DFT-PBEsol predicts that Fe₅CoPt₄(110) surface [Pmmm] (8.6 Å slab) has a magnetic moment per atom of 1.76 μB/atom.
DFT-r2SCAN predicts that IrCo₇Ni₂(100) surface [C2/m] (12.5 Å slab) has a magnetic moment per atom of 1.53 μB/atom.
rev-vdW-DF2+U gives a two-dimensional crystal of MnPtSe₄ [C2/m] (layer count 2) (remark: not the ground state) a magnetic moment per atom of 0.50 μB/atom.
WC gives HoAu₂ [I4/mmm] a magnetic moment per atom of 1.21 μB/atom.
HISS predicts that MnPdNiGa [I-4m2] has a magnetic moment per atom of 1.22 μB/atom.
vdW-DF2 gives RuPd₂Pt₆ [Immm] (remark: doubtful) a magnetic moment per atom of 0.52 μB/atom.
BLYP predicts that Fe₄Co₄PtNi [Amm2] has a magnetic moment per atom of 1.76 μB/atom.
rVV10 predicts that MnAsS4 [C2/m] has a magnetic moment per atom of 0.36 μB/atom.